First-principles data

| compound | space group | system | method | remark | result |
|---|---|---|---|---|---|
| tetragonal Ba2LuAuO4(100) surface | P4/mmm | - | r2SCAN | - | surface energy 0.78 J/m² |
| Bi8Se9 | R-3m | - | r²SCAN+rVV10 | - | volume 29.8 Å³ per atom |
| Th2AsON | P3m1 | - | HSE06 | - | theoretical band gap 1.49 eV |
| orthorhombic ScVO3 | Ibca | - | HSE06 | - | theoretical band gap 2.52 eV |
| rhombohedral SrCaU2O8 | R-3m | Rh_Ca center | the study of a defect in HSE06 (with r²SCAN's lattice and size correction) | - | defect's donor level by HSE06, below the conduction-band bottom 1.88 eV; defect's acceptor level by HSE06, above the valence-band top 2.69 eV; defect's deepest level by HSE06, from the nearer band edge 1.82 eV |
| YCu4Al2 | I4/mmm | - | r2SCAN | - | bulk modulus 120 GPa |
| orthorhombic SrCu2GeSe4 | Ama2 | - | a search for surface states (r²SCAN) | may differ on a face or cut of like energy | theoretical part of the gap that surface states fill 0.92 eV |
| orthorhombic AlHS | Pnnm | - | r²SCAN+D4 | - | density 1.94 g/cm³; energy above competing phases 41 meV/atom |
| tetragonal Os5ZnSi4(001) surface | P4/mmm | - | r2SCAN | on the Os side of (001), with the saddle 0.15 eV below the gas | barrier to splitting gaseous N2 in r2SCAN 0.00 eV |
| tetragonal Mg5Ag3 | I4/mcm | - | r2SCAN | - | density 4.78 g/cm³; energy above competing phases 18 meV/atom; cohesive energy 2.30 eV/atom; states at Fermi level 0.17 per eV per atom |
| trigonal YCrTeO6 | P-31c | - | r²SCAN+U | - | free energy of adsorbed OH 0.67 eV; overpotential of oxygen evolution 0.75 V; free energy of the step from OH to O 0.90 eV; distance from 1.6 eV of the free energy of the step from OH to O 0.70 eV |
| tetragonal LaNi2Si2(103) surface | I4/mmm | - | r2SCAN | on (103), O next to La, H to La and Si | barrier to splitting adsorbed H2O in r2SCAN 0.33 eV; transition-state energy for splitting H2O in r2SCAN -0.394 eV; energy of H2O's fragments side by side in r2SCAN -1.29 eV |